Formula	Space group	Case	Method	Remark	Surface energy [J/m²]
Ca4PbTe5	I4/mmm	(100)-oriented surface, 9.0 Å film	PET-OMat-S (machine-learned potential)	-	0.48
LaIrO4	P21/c	(001)-oriented surface, 7.4 Å film	MACE-MPA-0 (machine-learned potential)	-	0.92
BeZnGe2As4	I-42m	(100)-oriented surface, 13.8 Å film	PET-MAD-S 1.6 (machine-learned potential)	-	1.05
Co3PdNi6	P21/m	(010)-oriented surface, 5.2 Å film	HISS	doubtful: it includes the strain energy of another functional's geometry	1.10